Simulation summary

PET-OMat-S (machine-learned potential) gives tetragonal MgMnSe<sub>2</sub> (P4/mmm) ((1,1) superlattice) (remark: not the ground state) a volume of 20.5 Å3/atom.
GGA-PBEsol gives monoclinic S<sub>2</sub>Se<sub>2</sub>SrY<sub>2</sub> (P2/m) ((1,1) superlattice) a formation enthalpy of -2.04 eV atom⁻¹.
r2SCAN+D3(BJ) gives TiV3 (P4/nmm) a formation enthalpy of 0.04 eV atom⁻¹.
WC predicts that NbMoAs2 (Imm2) (1 + 1 superlattice) has an electronic density of states near the Fermi level (within about 0.4 eV) of 0.461 states/eV per atom.
GGA-PBEsol predicts that fergusonite NbO<sub>4</sub>Y (C2/c) has a formation enthalpy of -3.30 eV atom⁻¹.
PET-OMat-S (machine-learned potential) gives orthorhombic ordered Fe<sub>2</sub>CoSi<sub>0.5</sub>Ge<sub>0.5</sub> (Pmn2<sub>1</sub>) ((2,2) superlattice) a bulk modulus B of 215 GPa.
r2SCAN+rVV10 gives trigonal MoNbNi<sub>6</sub> (P-3m1) ((2,2) superlattice) an electronic density of states near the Fermi level (within about 0.4 eV) of 0.754 states/eV per atom.
vdW-DF3-opt1 gives A15 SiW<sub>3</sub> a formation enthalpy of -0.05 eV atom⁻¹.
GGA-PBEsol predicts that orthorhombic Fe<sub>3</sub>NbPt<sub>3</sub>Ti (Pmmm) ((2,2) superlattice) has an average distance d<sub>avg</sub> from Ti to the 12 nearest atoms of 2.673 Å.
MACE-MPA-0 (machine-learned potential) predicts that cubic NiRh<sub>3</sub> (Pm-3m) has a bulk modulus B of 254 GPa.
GGA-PBEsol gives monoclinic ordered BaZn<sub>0.5</sub>Hg<sub>0.5</sub>O<sub>2</sub> (P2/m) ((1,1) superlattice) a CBM effective mass of 0.61 m₀.
GW (G₀W₀@r2SCAN) gives CuBSeS (I212121) (1 + 1 superlattice) an optical transition energy (median) of 5.938 eV.
RPA@r2SCAN gives L12 TiPt3 (Pm-3m) a formation enthalpy of -0.88 eV atom⁻¹.
MS1 gives a sheet of S<sub>2</sub>Si an E<sub>vac</sub> − E<sub>CBM</sub> of 4.66 eV.
GGA-PBEsol gives orthorhombic AgAuBa<sub>2</sub>In (Pmmm) ((1,1) superlattice) a volume of 29.6 Å3/atom.
r²SCAN gives cubic PtSi<sub>2</sub> (Fm-3m) an electronic density of states near the Fermi level (within about 0.4 eV) of 0.254 states/eV per atom.